Calculated properties

Crystal & System & Functional & Remark & net atomic charge summed over the cluster, Bader method [e] & net Hirshfeld spin moment of the cluster [μB] \\
\hline
Co_3 on unpassivated Ge(100) p(2×2) (buckled-dimer reconstruction) & lowest-energy configuration found, surface reaction allowed & r2SCAN+rVV10 & an atom lies within the surface; it reacts with the surface, and a lower structure may well be missing & -0.35 & 2.1 \\